Computed values

rutile PtO2 [P42/mnm] by r2SCAN meta-GGA -> total magnetic moment per atom 0.00 μB per atom